Compound; Symmetry; System; Functional; Remark; Result; measured
rhombohedral CdZnSeTe; R3m, #160; Bi replacing Zn (Bi_Zn), 1/7 substitution; DFT-LDA; -; energy of substitution 1.53 eV; -
tetragonal CuBi2; I4/mcm, #140; (101) face, t_film = 6.6 Å; DFT-LDA; doubtful; electronic density of states near the Fermi level (within about 0.2 eV) 0.346 states/eV per atom; -
triclinic In2Al5PAs6; P1, #1; neutral vacancy on the As sublattice (V_As) (site 2 of 6), simulation box of 28 atoms; PBE+D3; doubtful; "total spin moment m_s of the cell 0.333 μ_B; maximum spin magnetic moment on a single atom 0.028 μ_B"; -
demicheleite-(Cl) (bismuth thiochloride); -; -; PBEsol+D3; -; "theoretical largest gap near E_F 1.686 eV; theoretical HOMO-LUMO gap 1.686 eV"; band gap 1.89 eV (SbSI type)
orthorhombic TiCoSi; Pnma, #62; (001) face, t_film = 10.3 Å; DFT (PBE); -; electronic density of states near the Fermi level (within about 0.2 eV) 1.107 states/eV per atom; -
orthorhombic Zr3CN2; Immm, #71; (001) face, t_film = 4.9 Å; DFT (PBEsol); -; electronic density of states near the Fermi level (within about 0.2 eV) 0.332 states/eV per atom; -
orthorhombic Nb4AsP3; Pmm2, #25; Te replacing As (Te_As), 1/4 substitution; WC; doubtful: it includes the strain energy of another functional's geometry; energy of substitution 1.42 eV; -
nitratine (nitrate of soda); R-3c, #167; Hg replacing Na (Hg_Na), 1/8 substitution; DFT (PBE); doubtful; theoretical largest gap near E_F 1.484 eV; -
trigonal Ge2SiC; P3m1, #156; (11-20) face, t_film = 7.1 Å; PET-OMat-S (machine-learned potential); -; surface energy γ 0.66 J/m^2; -
monoclinic TiPt3Si4; Pm, #6; Ge replacing Si (Ge_Si) (site 1 of 4), 1/16 substitution; r2SCAN meta-GGA; -; energy of substitution 0.28 eV; -
Bi2O3; R-3c; (0001) surface, 4.6 Å film; HSE06@PBE; -; theoretical bandgap 2.86 eV; bulk Bi2O3 (phase not stated): band gap 2.8 eV (300 K, direct)
rhombohedral InGaPSb; R3m, #160; -; DFT (PBEsol); -; "length of lattice vector a 4.214 angstrom; cell parameter along the c axis 21.12 angstrom; mass per unit volume 5.174 g/cm^3; avg. NN distance r_NN 2.552 angstrom; shortest nearest-neighbor distance 2.512 angstrom"; -